First-principles data

copper scandium oxide (P2/c, no. 13) by HSE06 → heat of formation -2.5 eV per atom
Ni9O13 (nickel oxide) (C2/m, no. 12) by r²SCAN+U → density 5.53 g/cm^3
CdFe2F6 (P42/mnm), temperature: 300, grain: 50 by Boltzmann equation in r²SCAN+U (remark: without scattering by spins) → average lattice thermal conductivity at room temperature from the Boltzmann transport equation with r2SCAN+U 3.38 W/m·K, r2SCAN+U BTE phonon thermal conductivity κph in the direction of poorest heat conduction at room temperature 3.22 W/m·K, ratio of maximum to minimum directional lattice thermal conductivity at room temperature from the Boltzmann transport equation with r2SCAN+U 1.15, orientationally averaged lattice contribution to the thermal conductivity for a crystallite size of 50 nm at room temperature (DFT+U, r2SCAN functional) 2.5 W/m·K
Li3Pd2CuH9 (P-3m1) by r2SCAN → heat of formation -0.2 eV per atom
SnTi2Al2Si2O13 (11-21) surface (P312, no. 149) by r2SCAN → surface energy γ 1.4 J m⁻²
CdBi2 intermetallic (P2_1/c, no. 14) by r²SCAN+rVV10 → atomic volume 31 Å^3/atom
HfSnO3 (R3m) by TASK → calculated difference between the minimum direct gap and the fundamental gap with the TASK functional 0.00 eV
MgZnAl2Sb2Te2 (P21) by r2SCAN → net magnetic moment μ 0.0 μ_B/atom
WRe2Te4 (tungsten rhenium telluride) (P-1, no. 2), temperature: 600, bands: hse06, carriers: electrons, doping: 19 by perturbation theory (r²SCAN) → electronic contribution to the dielectric constant as entered in AMSET 15.3
Ag4Sn (R-3m) by r²SCAN+rVV10 → atomic volume 18 Å^3/atom
WMoSe4 (tungsten molybdenum selenide) (P-6m2, no. 187) by a fit to the RPA's screening (on r²SCAN's bands) → inverse screening length 1.34 Å⁻¹
Pb4Sn2TaSbO13 (C2), temperature: 300 by r2SCAN → lattice thermal conductivity along the c axis at room temperature (BTE, r2SCAN) 0.96 W/m·K
PtBaP2O7 (C2/m, no. 12) by r²SCAN+rVV10 → density 5.19 g/cm^3, cohesive energy per atom 5.53 eV per atom
KCo2Al8Si (potassium cobalt aluminum silicide) (Cmmm, no. 65), (110) surface plane, NM calculation by r2SCAN → surface energy γ 1.2 J m⁻²
TiO(SeO3) (Pc) by HSE06, on the structure from r²SCAN+rVV10, of the electrons alone, at long wavelengths → birefringence Δn calculated with HSE06 0.147, refractive index n (HSE06) 2.071
SiS2 (P-4m2), bands: hse06, direction: fastest, kelvin: 300, field: 100, length: 50 by ensemble Monte Carlo (on r²SCAN's valleys corrected by HSE06) → μe along the field (Monte Carlo) 250 cm²/Vs
PtTiO4 (platinum titanium oxide) (Cmmm, no. 65), (130) surface plane by r2SCAN (remark: may be polar) → surface energy γ 1.5 J m⁻²
Ru2CuAl3 intermetallic (Cmmm, no. 65) by G0W0 from r²SCAN → G0W0 electron lifetime at 2 eV 6.2 fs, electron λ_inel (2 eV, G₀W₀) 3.8 nm, electron λ_inel (5 eV, G₀W₀) 1.9 nm, G0W0 quasiparticle lifetime of holes 2 eV below the Fermi level 7.1 fs, inelastic mean free path (IMFP) of 2 eV holes from G₀W₀ 1.7 nm
ZrNb2C3 (zirconium niobium carbide) (P6_3/mmc, no. 194) by linear response in r²SCAN → electron-phonon coupling parameter λel-ph 0.60
VSiO3 (R-3, no. 148) by r²SCAN+U → max. atomic moment 2.13 μB, spontaneous magnetization 0.00 T, energy by which FM order is favored over the best competing order -339.8 meV per magnetic atom
Bi2GaO5 (bismuth gallium oxide) (C2/c, no. 15) by r2SCAN → B0 87 GPa
Sc2PdB3C3Bi (P3, no. 143) by r2SCAN → r2SCAN BTE mean free path Λ50 at 50% thermal conductivity accumulation at room temperature 26.8 nm, proportion of heat-carrying phonon scattering due to four-phonon interactions in an r2SCAN BTE calculation at room temperature 6.9 %
Sr3La2O6 (strontium lanthanum oxide) (C2/m, no. 12) by r2SCAN → density 5.15 g/cm^3, cohesive energy per atom 5.94 eV per atom
sulvanite-type NbCu3Te4 by r²SCANh, of the electrons alone, at long wavelengths → birefringence δ 0.000, n 2.848
MgZn4O5 (magnesium zinc oxide) (P2_1, no. 4) by r2SCAN → net magnetic moment μ 0.0 μ_B/atom
Ti3V5Al intermetallic (Imm2, no. 44) by r2SCAN → max. atomic moment 1.67 μB, spontaneous magnetization 0.00 T, absolute value of the spin polarization at EF 0.00 %
HfTa4As5 (hafnium tantalum arsenide) (I4_1md, no. 109) by r²SCAN+rVV10 → density 12.03 g/cm^3, energy above the convex hull of competing phases 38 meV atom⁻¹, cohesive energy per atom 6.24 eV per atom, D(EF) 0.38 per eV per atom
ScCoGe (scandium cobalt germanide) (P-62m, no. 189), double counting: fixed, bands: r2scan, kelvin: 600 by r²SCAN+DMFT at 600 K with a fixed double counting, paramagnetic, with an assumed rate for phonons (remark: with mostly assumed scattering) → DMFT-calculated specific electrical resistance at 600 K 71 μΩ·cm
Hf3NiGe3 (hafnium nickel germanide) (C2/m, no. 12), (113) surface plane, NM calculation by r2SCAN → surface energy γ 1.6 J m⁻²
ZnZr4N6 (zinc zirconium nitride) (C2/m, no. 12), (10-1) surface plane by PBEsol → surface energy γ 1.3 J m⁻²
Sr2AgSc2Ge2VO12 (I4_1/acd, no. 142) by r2SCAN → modulus of elasticity in shear 57 GPa, Young modulus 147 GPa
Nb2BSe (P6_3/mmc, no. 194) by PBEsol → B0 186 GPa